{"compound": "the reaction CO* → C* + O* on Rh(111) precovered with 4.0 CHC per nm²", "system": "1.01 nm² cell", "method": "rev-vdW-DF2", "remark": "not checked against measurements; the surface itself rearranges; the layer rearranges into a lower form than its reference", "reaction energy (each species adsorbed separately) [eV]": 1.76}
{"compound": "reaction BCl₂(PH₃)(g) → BCl(PH₃)(g) + Cl(g)", "method": "PBE0-D3(BJ)//ωB97X-D3(BJ)", "remark": "not checked against measurements; a ground state's spin is unsure; a ligand is only loosely held, with no true bond", "bond dissociation energy at 0 K [eV]": 4.69}
{"compound": "amorphous In2O3", "system": "O atom (bonded to 3 In; 3.36 Å from the defect) at an O vacancy holding one H (charge +1; as H on metal; the missing O was bonded to 3 In; nearest metals In at 2.2 Å, In at 2.2 Å, In at 2.3 Å, In at 3.8 Å and In at 3.8 Å)", "method": "HSE06 on r²SCAN geometries", "remark": "such values missed their lab check; a learned potential made the glass", "quadrupole coupling C_Q of ¹⁷O [MHz]": 5.44}
{"compound": "wurtzite AlN with Ca on 16.7% of the cation sites and Ti on 16.7% of the cation sites", "system": "(0001) film at -1% biaxial strain, one quasi-random Al32Ca8Ti8N48 cell", "method": "HSE06 on r²SCAN+rVV10 geometries", "remark": "this method missed its lab check", "calculated band gap (counting any defect levels) [eV]": 2.48}
{"compound": "low-density a-InGaZnO₄ (ρ = 5.53 g/cm³)", "system": "O atom (bonded to 2 Ga and 2 Zn; 2.82 Å from the defect) at interstitial H (charge -1; as a hydroxyl; nearest metals Ga at 2.4 Å, Ga at 2.5 Å, Zn at 2.5 Å, Zn at 2.7 Å and In at 2.9 Å)", "method": "HSE06 on r²SCAN geometries", "remark": "such values missed their lab check; a learned potential made the glass; metals trap two of the electrons, and in HSE06 such forms are almost never as stable as charge +1; includes a lasting rearrangement of the glass; the sign means little, as η is near 1", "quadrupole coupling C_Q of ¹⁷O [MHz]": -2.40}
{"compound": "aqueous oxidation of the Si-H bond of Si(OSiH3)(SiH3)2-H (a cluster model of silicon's native oxide) by HO2⁻", "system": "stepwise oxidative pathway, 1 M etchant, 3 added explicit waters", "method": "ωB97M-V/SMD//B3LYP-D4", "remark": "this method missed its lab check", "Gibbs energy of the reactant complex relative to the separated reactants (25 °C) [kJ/mol]": 21.2, "Gibbs energy of the intermediate relative to the separated reactants (adduct, 25 °C) [kJ/mol]": -6.9, "Gibbs energy of the product complex relative to the separated reactants (25 °C) [kJ/mol]": -447.2}
{"compound": "amorphous Si₃N₄ with 4.3 NH₂ and 4.3 NH per 100 Å² of surface", "system": "reaction N-H* + Ru(EtCp)(NC4H4) → N-Ru(EtCp)* + pyrrole (Ru(EtCp)(NC4H4) = (ethylcyclopentadienyl)(pyrrolyl)ruthenium) at a full inhibitor layer of acetic acid (bound by AcOH + NH2* → C2H3O2* + NH3; 4.3 per nm²), surface cell area 1.16 nm²", "method": "HSE06-D3(BJ)//r²SCAN+rVV10", "remark": "not checked against measurements; its edge-sharing tetrahedra may be unusually reactive; one patch of a glass that a learned potential made; the slab has a lower form", "transition-state energy (relative to the separated reactants) [eV]": 1.47, "activation barrier (from the adsorbed state) [eV]": 2.38, "shift of the transition-state energy by the inhibitor (inhibited less uninhibited surface, each at its best site) [eV]": 1.21, "reaction energy (from the separated reactants to the adsorbed products) [eV]": 0.86, "reaction energy (from the separated reactants to the separated products) [eV]": 1.98}
{"compound": "Si₂Cl₆ on a clean silicon (100) surface, p(2×2) reconstruction with asymmetric (buckled) dimers", "system": "coverage 0.85 per nm², reacted: split into Si2Cl5 (on Si) and Cl (on Si), 1 Si-Cl bond opened", "method": "RPBE-D3//r²SCAN+rVV10", "remark": "the same calculation in r2SCAN+rVV10 missed its lab check; other products may be lower", "reactive adsorption energy from the gas (negative if exothermic) [eV]": -2.46}